First-principles data

With rev-vdW-DF2//r2SCAN+rVV10, we obtain for the reaction Al* + WCl6(g) → [1 W in Al's place, with 3 Cl adsorbed]* + AlCl3(g) at a top Al atom (originally bonded to 3 O) on bare amorphous Al2O3 (1.11 nm² cell) (remark: not checked against measurements; one patch of a glass that a learned potential made) a reaction energy for the conversion step of -2.35 eV.
Calculations on the reaction Co* + BBr3(g) → [1 B in Co's place, with 1 Br adsorbed]* + CoBr2(g) at a top Co atom (originally bonded to 5 O) on clean CoO(100) slab (1.42 nm² surface cell) with r2SCAN+rVV10 (remark: not checked against measurements) yield a reaction energy for the conversion step of -1.47 eV.